Calculated properties

Compound, System, Theory, Remark, Result
amorphous SiO2 terminated with 2.1 OSiMe3 and 2.1 OH per nm², "C atom (in C6H10; bonded to 3 H and C; one of 2 alike) of reacted 3-hexyne (turned into C7H13 (with CH3 from the slab, on Si)), adsorbate coverage of 0.69 per nm²", PBEsol ΔSCF on r2SCAN+rVV10 geometries, "its lab check passed, but had no case like this; one small patch, and a learned potential made the glass; the surface is metastable, as it has a lower form; other products may be lower", "EB(C 1s) (adsorbate-free surface E_vac = 0, calibrated to one experimental line) 289.51 eV"
amorphous HfO2 with a surface OH density of 6.7 nm⁻², "band of the antisymmetric Hf-O stretch of OH bonded to two Hf (mixed with the Hf-O stretch of O bonded to two Hf; the lower in wavenumber of 2 such; 2 modes per cell) at the reacting site after the step O-HfCl3* + H2O → O-HfCl2(OH)* + HCl (earlier: HfCl4 binds at O-H and loses Cl as HCl), 1.2 nm² surface cell", rev-vdW-DF2, "such values missed their lab check in r2SCAN+rVV10; one small patch, and a learned potential made the glass; the product may have lower forms; less sure, as it couples to atoms that were held", mean harmonic wavenumber weighted by IR intensity 420 cm⁻¹